Calculated properties

- the reaction Rh(C2H4)2(Cp)* + O* → Rh(C2H4)2* + cyclo[CH(O)CHCHCHCH]* on Rh(111) precovered with 5.1 O per nm², 1.57 nm² cell: r2SCAN+rVV10//rev-vdW-DF2 (remark: the same calculation in rev-vdW-DF2 missed its lab check on clean surfaces' barriers; only an estimate, as no saddle converged; the slab's lower magnetic state isn't used) activation barrier with respect to the separately adsorbed reactants 1.27 eV